Simulation summary

Within GGA-PBEsol, a neutral Ag vacancy (VAg) (site 2 of 3) in LaAg6Al6 (space group No. 12) (supercell of 26 atoms) is found to have a D(E) averaged from about 0.4 eV below to about 0.4 eV above EF of 0.342 states/eV per atom.
HfZrAg2 (space group P4mm) was studied in LAK, where its D(E) averaged from about 0.4 eV below to about 0.4 eV above EF equals 0.489 states/eV per atom.
Within BEEF-vdW, a neutral La vacancy (VLa) in La2YGaN (space group No. 123) (supercell of 30 atoms) is found to have a D(E) averaged from about 0.4 eV below to about 0.4 eV above EF of 0.630 states/eV per atom.
La3Pd2Si2N3 (space group No. 139) was studied in GGA-PBEsol (remark: without LO-TO splitting), where its highest optical phonon frequency at Γ equals 808 cm-1.